Crystal & Symmetry & Case & Theory & Remark & Result \\
\hline
Hf4ZrAg5 & P4/mmm & - & r2SCAN+SOC & - & ΔHf 0.09 eV/atom \\
CuCN & P6mm & on the lattice of AuCN & DD-RSH-CAM & - & median energy of optical excitations 9.681 eV \\
rhombohedral Al₂AsSb & #160 & - & DFT (LDA) & - & hole conductivity effective mass (directional harmonic mean) 0.233 mₑ; VRH shear modulus G 36.34 GPa; VRH-averaged elastic modulus E 91.54 GPa; c11 117.4 GPa; c12 38.45 GPa \\
tetragonal CdZn₂HgS₄ & #82 & - & sX-LDA & - & calculated Eg (direct) 1.778 eV \\
orthorhombic CoInAl₂ & #63 & - & DFT (LDA) & - & density of states N(E) averaged over approximately EF ± 0.2 eV 0.426 states/eV per atom \\
trigonal Ga₂AlN₃ & #156 & +2% (0001) biaxial strain & hybrid DFT (HSE06) & - & lattice parameter a 3.220 Å; unit-cell edge length c 15.20 Å; calculated density 5.074 g/cm^3; average nearest-neighbour interatomic distance 1.933 Å; distance from aluminum to the closest atom in its first coordination shell 1.895 Å; maximum distance from Al to its first-shell neighbors 1.937 Å \\
monoclinic Nb₂MoSe₆ & #12 & - & HSE06+D3(BJ) & - & ΔHf -0.82 eV/atom \\
orthorhombic KNp₂Te₆ & #71 & - & PBEsol+SOC & doubtful: the average over energy may be far from the value at the Fermi level itself, and can even change the other way & density of states N(E) averaged over approximately EF ± 0.2 eV 1.492 states/eV per atom \\
cubic ZrAgZn₂ & #225 & - & hybrid DFT (HSE06) & - & density of states N(E) averaged over approximately EF ± 0.2 eV 0.362 states/eV per atom; average vF 6.565 10⁵ m/s \\
V3Fe4 & I4/mmm & +2% biaxial strain in the (001) plane & DFT-PBEsol & doubtful & εzz (z normal to the (001) plane) -1.591 % \\
IrRh2CoAl4 & R-3m & - & DFT-PBEsol & - & cell volume per atom 12.8 Å3/atom \\
trigonal SiSb₄Se₇ & #164 & - & vdW-DF3-opt2 & - & calculated band-gap energy 0.00 eV \\